First-principles data

bare Ru(0001), band of the up-and-down vibration of H bonded to three Ru (one mode per cell) at the reacting site after the step N2H4 → NHNH2* + H* (N2H4 dissociates at a bond to H), 1.0 nm² cell / rev-vdW-DF2 (remark: not checked against measurements; the product may have lower forms) / integrated IR absorption intensity per cell, polarised along the surface normal 0.1 km/mol